Simulation summary

compound & symmetry & case & functional & remark & result & measured \\
\hline
4H-carborundum & - & P dopant on a C site (P$_{C}$) (site 1 of 2), 1/16 substitution & PBEsol & doubtful & ΔE$_{sub}$ 2.61 eV & - \\
beta-TaNO & P21/c & (001) surface, 7.6 Å film & LDA & - & CBM depth below vacuum 5.44 eV & - \\
Sc4AlInN6 & Pmmn & (010) surface, 9.4 Å film & PBE & - & CBM depth below vacuum 2.31 eV & - \\
rock-salt strontium monoselenide & - & (110) slab, thickness t = 15.4 Å & HSE06@PBE & - & theoretical E$_{g}$^dir 2.753 eV & bulk SrSe (NaCl structure, Fm-3m): smallest direct gap = 4.47 eV (2 K, at X) \\
TiW2CN2 & P-6m2 & (11-20) surface, 7.2 Å film & PBEsol & - & near-Fermi-level density of states (DOS, window half-width ≈ 0.2 eV) 0.559 states/eV per atom & - \\
W2MoS6 & - & neutral W vacancy (site 2 of 2) in a sheet, 27-atom cell & revPBE & doubtful: the moment doesn't fit the electron count, so bands are partly filled on this k-mesh & net spin magnetisation per cell 0.893 Bohr magnetons; largest single-site spin moment (m$_{max}$) 0.107 Bohr magnetons & - \\
AlSe & C2/m & sheet, 4 layers & PBEsol+D3(BJ) & - & CBM depth below vacuum 3.67 eV & - \\
WIr3O8 & Immm & - & BLYP & - & near-Fermi-level density of states (DOS, window half-width ≈ 0.4 eV) 0.465 states/eV per atom & - \\
hafnium(III) nitride (HfN) & P6$_{3}$/mmc, #194 & neutral missing Hf atom (v$_{Hf}$), in the hafnium-rich limit, using a cell of 36 atoms & PBE & doubtful: it includes the strain energy of another functional's geometry & formation energy E$_{f}$ 3.47 eV & - \\
zinc-blende titanium(IV) carbide & F-43m, #216 & neutral Ti self-interstitial (Ti$_{i}$), in the titanium-rich limit, using a cell of 54 atoms & SevenNet-l3i5 (machine-learned potential) & - & formation energy E$_{f}$ -1.80 eV & - \\
Ge₃SSeTe & Cm & (010)-oriented surface, d_slab = 10.0 Å & HSE06@PBE & - & theoretical E$_{g}$^dir 1.103 eV & - \\
GaAlNAs & P3m1 & neutral Al-on-Ga antisite, 36-atom cell, from the pure elements & PET-OMAD-S (machine-learned potential) & - & formation energy E$_{f}$ -1.08 eV & - \\